DFT results

Crystal; Symmetry; Case; Functional; Result
cubic TaSn3C; Pm-3m; -; DFT-LDA; DOS near EF (about ±0.2 eV) 0.902 states/eV per atom
TaNb3Ni2; Amm2; -1.6% biaxial strain in the (100) plane; HISS; "DOS near EF (about ±0.2 eV) 0.597 states/eV per atom; strain energy Es 4.426 meV per atom; avg. in-plane stress (+ = tension) -2.591 GPa"